DFT results

organosilicate glass (SiCOH) with CH3/Si = 1 (Si22C22O33H66 model), one H2 molecule, most favorable site in one cell, center to nearest glass atom 2.7 Å before insertion, shortest contact after insertion 2.54 Å for H–H | rev-vdW-DF2 on r2SCAN+rVV10 geometries (remark: not checked against measurements; the glass is a bond-switching model) | E_sol (vs. free gas, < 0 if bound) -0.11 eV
clean Mo(110) surface, H2 adsorbed on a full inhibitor layer of chlorotrimethylsilane (bound by SiMe3Cl → SiC3H9* + Cl*; 2.0 per nm²), 1.54 nm² periodic slab, gas held at 10 Pa | transition-state theory on optB88-vdW//r2SCAN+rVV10 (remark: r2SCAN+rVV10 missed its lab check on layers' densities and losses) | log10(equilibrium coverage) of the molecularly adsorbed species at 250 °C, as a fraction of sites and with reactions neglected -7.9
gas-phase reaction Sc(NEtMe)3 → Sc(NHMe)(NEtMe)2 + C2H4 | ωB97M-V//PBE0-D3(BJ) (remark: not checked against measurements) | heat of reaction at 298 K (ΔH, negative if exothermic) 81.1 kJ mol⁻¹ | Gibbs energy change on reaction at 298 K and 1 bar 29 kJ mol⁻¹ | Gibbs energy change on reaction at 500 K and 1 bar -8 kJ mol⁻¹ | Gibbs energy change on reaction at 700 K and 1 bar -44 kJ mol⁻¹
otherwise H-covered Si(110), reaction SiCl3* + H* → SiCl2* + HCl(g) (elimination from an adsorbed fragment; the group's Cl leaves with the other site's H, and its Si atom bonds to that site) at two bonded surface atoms (Ge-SiCl3 and Ge-H), 1.25 nm² cell | r2SCAN+rVV10 | equilibrium length of the product's newly created Si-Ge bond 2.36 Å